Calculated properties

## orthorhombic scandium tantalum germanide ScTaGe4 (F222, no. 22), uniaxial strain ∥ [100]: +1.6%
GGA-PBE results
a-axis lattice constant: 5.243 Å
b-axis lattice constant: 8.817 Å
cell parameter along the c axis: 9.012 Å
ρ: 8.233 g cm⁻³
nearest-neighbor distance averaged over all atoms: 2.702 Å
shortest center-to-vertex distance in the Sc coordination polyhedron: 2.709 Å

## rhombohedral scandium yttrium gallium oxide ScYGa2O6 (R32, no. 155), at 4.5 GPa
GGA-PBEsol results
a-axis lattice constant: 5.323 Å
cell parameter along the c axis: 12.68 Å
ρ: 5.910 g cm⁻³
nearest-neighbor distance averaged over all atoms: 1.975 Å
average Ga-site bond length (6 nearest neighbors): 1.951 Å

## orthorhombic V8Co2O15F5 (Amm2, no. 38)
PBE+U results
a-axis lattice constant: 15.07 Å
b-axis lattice constant: 6.383 Å
cell parameter along the c axis: 6.774 Å

## Hf3TiN4 (Pm-3m), +2% biaxial strain in the (111) plane
r²SCAN results
a-axis lattice constant: 4.496 Å
ρ: 11.70 g cm⁻³
nearest-neighbor distance averaged over all atoms: 2.248 Å
shortest center-to-vertex distance in the Hf coordination polyhedron: 2.248 Å
distance from Hf to its farthest first-shell neighbor: 2.248 Å
ε⊥ (normal to the (111) plane): -1.595 %

## trigonal WVS2Te2 (P3m1, no. 156), +1.5% isotropic strain within the (0001) plane
PBE+D3(BJ) results
a-axis lattice constant: 3.376 Å
cell parameter along the c axis: 12.52 Å
ρ: 7.444 g cm⁻³
nearest-neighbor distance averaged over all atoms: 2.499 Å
shortest center-to-vertex distance in the V coordination polyhedron: 2.354 Å
distance from V to its farthest first-shell neighbor: 2.354 Å

## monoclinic SnGeSiN4 (Pm, no. 6), -1.5% isotropic strain within the (100) plane
GGA-PBE results
a-axis lattice constant: 8.087 Å
b-axis lattice constant: 3.105 Å
cell parameter along the c axis: 8.040 Å
ρ: 5.079 g cm⁻³
nearest-neighbor distance averaged over all atoms: 1.834 Å
shortest center-to-vertex distance in the Si coordination polyhedron: 1.717 Å

## rhombohedral InAlAsSb (R3m, no. 160)
GGA-PBE results
a-axis lattice constant: 4.357 Å
cell parameter along the c axis: 21.57 Å
ρ: 4.756 g cm⁻³
nearest-neighbor distance averaged over all atoms: 2.641 Å

## trigonal Ga4SeS3 (P3m1, no. 156), +0.8% isotropic strain within the (0001) plane
PBE+D3(BJ) results
a-axis lattice constant: 3.678 Å
cell parameter along the c axis: 15.51 Å
ρ: 4.149 g cm⁻³
nearest-neighbor distance averaged over all atoms: 2.395 Å
shortest center-to-vertex distance in the Ga coordination polyhedron: 2.374 Å
distance from Ga to its farthest first-shell neighbor: 2.457 Å